Simulation summary

- cubic Bi$_3$YO$_6$ (Im$\bar{3}$m, no. 229): r2SCAN formation enthalpy -1.8 eV per atom
- rhombohedral Re$_2$NbC$_2$ (R$\bar{3}$m, no. 166): r2SCAN atomic volume 12 A^3/atom
- cubic ZrCo$_2$Ge (Fm$\bar{3}$m, no. 225), (111) slab: r2SCAN workfunction 4.8 eV
- monoclinic Nb$_3$YO$_9$ (P2$_1$, no. 4): r2SCAN modulus of elasticity in shear 78 GPa, Young's modulus (Y) 197 GPa
- Mg5InAl9Te20 (I-4): the study of doping limits (r2SCAN+rVV10, against HSE06's band edges) p-type dopability limit above the valence band edge 0.90 eV, E$_C$ − E$_F$ at the n-type doping limit 0.95 eV, doping limit (lesser of n-type and p-type) 0.90 eV
- triclinic V$_3$Pb$_5$O$_{13}$ (P$\bar{1}$, no. 2): r2SCAN+U atomic volume 16 A^3/atom
- trigonal Nb$_2$BaO$_6$ (P$\bar{3}$1m, no. 162), (11$\bar{2}$1) slab: r2SCAN surface energy σ 0.7 J/m2
- CsCo3PtO8 (P63/mmc): r2SCAN formation enthalpy -1.2 eV per atom
- orthorhombic Ti$_{16}$Ge$_7$WO$_{48}$ (P222, no. 16): HSE06 theoretical band gap 1.4 eV
- monoclinic VP$_2$O$_7$ (C2/c, no. 15), (20$\bar{1}$) slab: r2SCAN surface energy σ 0.8 J/m2
- rhombohedral In$_5$Pt$_3$ (R$\bar{3}$m, no. 166): r2SCAN bulk modulus B$_0$ 116 GPa
- rhombohedral SnB$_6$ (R$\bar{3}$m, no. 166): r2SCAN magnetic moment 0.0 Bohr magnetons per atom